Simulation summary

When Eu2ZnSi2O7 (P-421m) is calculated with DFT (r2SCAN), the plasma frequency is 0.35 eV, the square root of the mean-square Fermi velocity is 1.38 ×10⁵ m/s, the minimum unscreened plasma frequency is 0.33 eV, the maximum Drude plasma frequency is 0.36 eV and the current spin polarization is 99 %.

When ErCrB4 (Pbam) is calculated with DFT (r2SCAN) (remark: 4f moments left out), the d ln M/d ln V is 2.19 and the bulk modulus is 209 GPa.

We ran r2SCAN+rVV10 shifted to the HSE06 gap on RbPbCuS2 (P2/c) and found that its RI (long-wavelength limit) is 2.49, its ε_inf is 6.20, its refractive index at a wavelength of 589 nm is 2.81, its long-wavelength refractive-index anisotropy is 0.330, its Δn at 589 nm is 0.563 and its direct absorption edge (α = 1 μm⁻¹) is 2.39 eV.

When FrAg5Cl6 (C2/m) is calculated with r2SCAN+rVV10, the mean atoms-in-molecules (AIM) basin volume for Fr is 37.3 Å^3, the mean atoms-in-molecules (AIM) basin volume for Ag is 21.1 Å^3 and the mean atoms-in-molecules (AIM) basin volume for Cl is 25.8 Å^3.

We ran r2SCAN+SOC on Cs4CeO4 (C2/m) and found that its magnitude of the valence-band spin splitting is 0.00 meV, its valence-band linear Rashba/Dresselhaus spin-splitting coefficient is 0.00 eV Å, its conduction-band spin splitting Δ_c is 0.00 meV and its conduction band spin splitting parameter α_c is 0.00 eV Å.

When Cs2AgEuCl6 (Fm-3m) is calculated with hybrid DFT (HSE06), the computed minimum vertical gap between the valence and conduction bands is 1.12 eV.

We ran DFT (r2SCAN) on Co5Al (Cmmm) and found that its net spin moment is 1.47 μ_B/atom.

When Ti5B6 (Cmmm) is calculated with DFT (r2SCAN), the interband part of Im ε(ω) at a photon energy of 3 eV is 16 and the interband part of Im ε(ω) at a photon energy of 5 eV is 8.6.